DFT results

Within MS-PBEl, Zr3SnO8 (space group I-42m) (remark: doubtful: the cell and its end members may not have kept one structure) is found to have a mixing energy relative to ZrO2 and SnO2 in the P42/nmc structure of -7.304 meV per atom.